Simulation summary

| Formula | Case | Method | Remark | Net number of unpaired spins (0.7 Å apart) | Net number of unpaired spins (1.4 Å apart) | Net number of unpaired spins (1.8 Å apart) |
|---|---|---|---|---|---|---|
| pair of neutral Os and Hg atoms in vacuum | for the lowest-energy unrestricted determinant found | scalar-relativistic Hartree-Fock | unlike r2SCAN's | 2 | 4 | 4 |